According to r²SCAN-D4//ωB97X-D3(BJ), the gas-phase dissociative electron attachment e⁻ + ZrCpCl3 → ZrCl3 + Cp⁻ (remark: not checked against measurements) has a thermochemical threshold at 0 K of 2.35 eV.